We ran GAM on Pd5Ru (Cmmm) and found that its density of states within about 0.4 eV of the Fermi level is 1.753 states/eV per atom.
When cubic Mn2VSi (F-43m, #216) is calculated with PBEsol (remark: doubtful), the density of states within about 0.4 eV of the Fermi level is 1.352 states/eV per atom, the spin polarisation near the Fermi level is 29.79 % and the largest spin moment on one atom is 1.600 μB.
When tetragonal Hf4GaSn (P4/mcc, #124) (superlattice with 1/1 periodicity) is calculated with MS-B86bl, the density of states within about 0.4 eV of the Fermi level is 0.787 states/eV per atom.
When tetragonal Zr8Rh2FeNi (P422, #89) (superlattice with 1/1 periodicity) is calculated with LDA, the density of states within about 0.4 eV of the Fermi level is 1.264 states/eV per atom.
We ran r2SCAN on Ta2NbW3 (R-3m) and found that its density of states within about 0.4 eV of the Fermi level is 0.598 states/eV per atom.
When Ba3PtPd8 (R-3m) is calculated with MS1, the density of states within about 0.4 eV of the Fermi level is 0.614 states/eV per atom.
We ran HSE03 on orthorhombic MgIrRuCoC (Pmm2, #25) (superlattice with 2/2 periodicity) and found that its density of states within about 0.4 eV of the Fermi level is 0.364 states/eV per atom.
When tetragonal CaCo2SiGe (I4mm, #107) is calculated with SCAN, the density of states within about 0.4 eV of the Fermi level is 0.421 states/eV per atom.
When Zr8Cu2AsP (P422) (1 + 1 superlattice) is calculated with SCAN, the density of states within about 0.4 eV of the Fermi level is 0.858 states/eV per atom.
When tetragonal BaPdRuSi2 (I-4m2, #119) is calculated with PBEsol, the density of states within about 0.4 eV of the Fermi level is 0.379 states/eV per atom.
When orthorhombic Ta3Ti3WIr5 (Cmmm, #65) (superlattice with 2/2 periodicity) is calculated with HSE06, the density of states within about 0.4 eV of the Fermi level is 0.459 states/eV per atom.
When tetragonal PtAu5 (P4/mmm, #123) is calculated with PBEsol, the density of states within about 0.4 eV of the Fermi level is 0.388 states/eV per atom.
When orthorhombic ZrScCu4Ag6 (Pmn2_1, #31) (superlattice with 2/2 periodicity) is calculated with r2SCAN, the density of states within about 0.4 eV of the Fermi level is 0.472 states/eV per atom.
When cubic Y2AuMg (Fm-3m, #225) is calculated with r2SCAN, the density of states within about 0.4 eV of the Fermi level is 0.723 states/eV per atom.
When monoclinic Co2NiCuAl2In2 (Pm, #6) (superlattice with 2/2 periodicity) is calculated with r2SCAN, the density of states within about 0.4 eV of the Fermi level is 0.399 states/eV per atom, the spin polarisation near the Fermi level is -14.36 % and the largest spin moment on one atom is 1.003 μB.
When CrFeIr2 (Pmm2) is calculated with MS2, the density of states within about 0.4 eV of the Fermi level is 0.889 states/eV per atom.